ScBi$_3$As$_4$O$_{16}$ [No. 3] by HISS => m$_e$* 1.13 m_0
RbCsIn2Se4 [P-6m2] by LDA (VWN) => m$_e$* 0.12 m_0
CsK$_3$Cl$_4$ [No. 65] by HLE17 => m$_e$* 0.52 m_0
La$_5$YSc$_2$O$_{12}$ [No. 1] by SG4 => m$_e$* 0.69 m_0
LiNa$_2$BiCl$_6$ [No. 146] by r2SCAN (remark: doubtful) => m$_e$* 1.99 m_0
BaCaBiF [No. 129] by AK13 => m$_e$* 0.98 m_0
Al2Ga2AsSb3 [Pmm2] by TPSS => m$_e$* 0.12 m_0
Al4C2SSe [I-4] by PBEsol => m$_e$* 0.31 m_0